First-principles data

KInSb in C2/m by DFT-PBEsol -> formation energy from the elements -0.35 eV/atom
Y2Co3RuGe4 in P-4m2 by DFT-PBEsol -> formation energy from the elements -0.67 eV/atom
FePtMn2Ni4 in Amm2 by DFT-r2SCAN (remark: doubtful: it includes the strain energy of another functional's geometry) -> formation energy from the elements -0.21 eV/atom
Mn2FeIr2CoAlGa in P-4m2, 2 + 2 superlattice by DFT-HSE06 (remark: doubtful: the cell's symmetry or starting geometry may have kept it from a lower structure) -> formation energy from the elements -0.49 eV/atom